First-principles data

Compound, Case, Method, Remark, Quadrupole coupling C_Q of ⁷¹Ga [MHz]
InGaZnO4 in a low-density amorphous state at 5.53 g/cm³, "Ga atom (bonded to 4 O; 2.49 Å from the defect) at an O vacancy holding one H (charge +1; as H on metal; the missing O was bonded to 1 In and 2 Ga; nearest metals Ga at 1.7 Å, In at 2.2 Å, Ga at 2.5 Å, Zn at 3.0 Å and Ga at 3.5 Å)", HSE06 on r2SCAN geometries, such values missed their lab check; a learned potential made the glass, 19.2